Computed values

Formula, Space group, Method, Volume per atom [Å^3/atom]
O4PoRa2, I4/mmm, DFT (r2SCAN), 20
AuO6PdPt2, Cmmm, DFT (r2SCAN), 12
AlMg3Zn2, Fd-3m, DFT (r2SCAN), 18
Ni3RhZn4, Pmmm, DFT (r2SCAN), 12
AuIr5Sc6, Cmmm, DFT (r2SCAN), 17
Cu2PdTi2Zn2, R-3m, DFT (r2SCAN), 14
Ta6NiAl2, P-62m, DFT (r2SCAN), 17
Ga2Mg6Pt, P-62m, DFT (r2SCAN), 19
KCuFe2Cl8, P-3, r2SCAN+U+rVV10, 24
AgAlLa4, P4/mmm, DFT (r2SCAN), 32
Au6Cu2Zn, P4_2/mnm, DFT (r2SCAN), 16
As3MnPd4Sr2, P-4m2, DFT (r2SCAN), 20
NbRu6Ta5, Immm, DFT (r2SCAN), 16
K2PaNbO6, P4mm, DFT (r2SCAN), 15
Sr3NiIr2O9, P-3m1, r2SCAN+U, 12
RbCuZrSe2S, Cmcm, DFT (r2SCAN), 24